Computed values

baddeleyite-type hafnium oxide, vacancy–fluorine complex (V(O)–F(O)), charge -2, spin 1/2, on the O site with 4 Hf at a mean 2.20 Å and the O site with 3 Hf at a mean 2.08 Å, about C1 symmetry, nucleus: Hf with 7 O at 2.06 to 2.23 Å, 3.95 Å from the atom with the most spin
functional: r2SCAN on HSE06 geometries
net spin within the atom's Voronoi cell: 0.025 electrons

diamond cubic silicon, platinum interstitial defect (Pt(i)), charge +1, spin 1/2, about C2h symmetry, nucleus: Si with 4 Si at 2.32 to 2.37 Å, 3.91 Å from the atom with the most spin, mean of 4 alike
functional: r2SCAN on HSE06 geometries
remark: probably depends on the cell's size
net spin within the atom's Voronoi cell: 0.014 electrons

4H-SiC (space group P63mc), interstitial H next to interstitial N, 4H polytype, charge +1, spin 1/2, about Cs symmetry, nucleus: Si with 1 N at 1.75 Å and 3 C at 1.84 to 1.88 Å, 1.75 Å from the atom with the most spin
functional: HSE
net spin within the atom's Voronoi cell: -0.002 electrons
Ns↑ − Ns↓ in the atom's PAW sphere: -0.002 electrons
p-projected spin magnetization within the atom's PAW sphere: -0.006 electrons
integrated d spin density inside the atomic PAW sphere: 0.005 electrons

beta-silicon nitride, oxygen–germanium complex (O(N)–Ge(Si)), charge 0, spin 1/2, on the N site with 3 Si at a mean 1.73 Å, about Cs symmetry, nucleus: Si with 4 N at 1.71 to 1.76 Å, 2.78 Å from the atom with the most spin, mean of 2 alike
functional: HSE
remark: this charge is never the stable one
net spin within the atom's Voronoi cell: 0.002 electrons
integrated d spin density inside the atomic PAW sphere: 0.001 electrons